DFT results

| formula | space group | system | theory | result |
|---|---|---|---|---|
| spinel iron cobaltite | - | - | DFT-r2SCAN | energy of formation -1.4 eV/atom |
| Eu2(CN2)F2 | P-3m1 | - | DFT-r2SCAN | energy of formation -2.3 eV/atom |
| CoAuSb2 | P-3m1 | - | DFT-r2SCAN | density 10.41 g/cm³; energy above competing phases 88 meV/atom; cohesive energy 3.32 eV/atom; states at Fermi level 0.51 per eV per atom |
| AcSn2Br7 | Cc | - | r²SCAN+rVV10 | energy of formation -1.4 eV/atom |
| LiMgPdGe | F-43m | - | DFT-PBE | volume 15 Å³/atom |
| CaMo2O4 | I-4m2 | - | DFT-r2SCAN | density 6.02 g/cm³; energy above competing phases 172 meV/atom; cohesive energy 5.73 eV/atom |
| BaPbBeO4 | Pnma | - | DFT-r2SCAN | net moment 0.0 μB/atom |
| Rb2Mn3F12 | C2/m | - | DFT-PBE | density 3.15 g/cm³; energy above competing phases 92 meV/atom; cohesive energy 4.10 eV/atom |
| WMo3Se4I4 | R3m | - | DFT-HSE06 | calculated least direct gap 1.90 eV |
| FeSbF8 | C2/m | - | DFT-r2SCAN | calculated least direct gap 1.69 eV |
| YNi2B3 | I4/mmm | - | DFT-r2SCAN | shear modulus 51 GPa; Young's modulus 139 GPa |
| ZnMn4O5 | I-4 | gap: HSE06, wavelength: 589, thickness: 500 | r²SCAN+U with independent particles and HSE06's gap, at long wavelengths | long-wave refractive index by independent particles 2.01; long-wave birefringence by independent particles 0.009 |